First-principles data

NiNbSi [Pnma] by r2SCAN → density 7.43 g/cm³, energy above competing phases -47 meV/atom, cohesive energy 6.01 eV/atom, states at Fermi level 0.61 per eV per atom
Sc₃BiTe₂ [R3̄m], spin-orbit: if heavy by the Boltzmann equation for a metal (on r2SCAN's electron-phonon coupling, with PBEsol's spin-orbit correction) → phonon-limited resistivity at 300 K in r2SCAN, with any correction for spin-orbit coupling 35.39 μΩ cm, phonon-limited resistivity at 300 K along the best direction 30.38 μΩ cm, ratio of the highest to the lowest resistivity by direction 1.27, mean free path of electrons at 300 K in r2SCAN, with any correction for spin-orbit coupling 7.7 nm, Drude lifetime of the electrons at 300 K in r2SCAN, with any correction for spin-orbit coupling 16.8 fs, resistivity at 300 K of a square wire 8 nm wide in r2SCAN, with any correction for spin-orbit coupling 53.6 μΩ cm
MgGaO₄B [Pnma] by r2SCAN → volume 9.4 Å³/atom
Sc₅NCl₈ [C2/m] by r2SCAN → formation energy -2.24 eV/atom
CdAl4O7 [C2/c] by HSE06 → formation energy -2.80 eV/atom
ordered Tl₃Te₁.₅S₀.₅ [C2/m], (100) surface plane by r2SCAN+rVV10 → surface energy 0.27 J/m2
Mg3SeS2 [Cc] by a fit to the RPA's screening (on r2SCAN's bands) → inverse range of the screening 1.17 Å⁻¹
MoTeSe [P3̄m1], temperature: 300 by Boltzmann equation in the hybrid HSE06+D3 → mean lattice thermal conductivity at 300 K by the Boltzmann equation in HSE06 23.78 W/(m K), lattice thermal conductivity in its worst direction at 300 K by the Boltzmann equation in HSE06 3.98 W/(m K), ratio of the best direction's lattice thermal conductivity to the worst's at 300 K by the Boltzmann equation in HSE06 8.46, mean width of the phonons, as a share of their frequency, at 300 K by the Boltzmann equation in HSE06 0.28 %, share of the lattice thermal conductivity that is tunnelling between modes at 300 K by the Boltzmann equation in HSE06 0.14 %
MgCsP [P4/nmm] by vdW-DF-cx → volume 28.1 Å³/atom
Y₂PbO₂ [I4/mmm], temperature: 1200 by PET-MAD, by classical dynamics at 300 K → linear thermal expansion at 300 K in dynamics under a universal potential 11.8 10⁻⁶/K
Be₃Pd₂Rh [P3̄m1] by r2SCAN → ratio of the second-greatest to the greatest of the three principal plasma energies 1, share of sunlight that a flat surface absorbs 41 %, transmittance of daylight through a film 10 nm thick 26 %, plasmonic quality −ε1/ε2 at 633 nm 0.14, reflectance at 633 nm 57 %, contrast of the reflectance between polarisations at 633 nm 0 points
Ho3ONSe2 [C2/m] by r2SCAN+rVV10 → formation energy -2.65 eV/atom
cinnabar CdTe [P3₂21] by Boltzmann transport with scattering in proportion to the density of states (r2SCAN's bands fitted to HSE06's, with spin-orbit coupling) → Seebeck coefficient with 10²¹ holes per cm³ at 600 K, with scattering in proportion to the density of states 4 μV/K
Sc₂C [P3̄m1] by r2SCAN → shear modulus 35 GPa, Young's modulus 91 GPa
L12 Pd₃Co by PBEsol → mean spin polarisation of a current that phonons alone scatter 77 %, largest spin polarisation along any direction of a current that phonons alone scatter 77 %, size of the mean spin polarisation of a current that phonons alone scatter 77 %, phonon-limited resistivity at 300 K along the best direction 4.04 μΩ cm
CdCaSeS [P3m1] by r2SCAN → shear modulus 12 GPa, Young's modulus 32 GPa